First-principles data

## RbDyZnTe₃ (Cmcm)
GW (G0W0@r2SCAN) results
remark: 4f levels left out
calculated least direct gap: 2.69 eV
quasiparticle weight at valence top: 0.78
quasiparticle weight at conduction bottom: 0.79
calculated band gap with spin-orbit coupling: 2.46 eV
calculated least direct gap with spin-orbit coupling: 2.46 eV

## monoclinic BaBiO3 (C2/m)
HSE results
calculated least direct gap: 1.77 eV
calculated band gap with spin-orbit coupling: 0.59 eV
calculated least direct gap with spin-orbit coupling: 1.70 eV

## K₂Ga₃ (I4/mmm)
HSE results
calculated least direct gap: 0.86 eV
calculated band gap with spin-orbit coupling: 0.72 eV

## Y₂MoO₆ (P4₂/mnm)
HSE results
calculated least direct gap: 3.27 eV
calculated band gap with spin-orbit coupling: 3.26 eV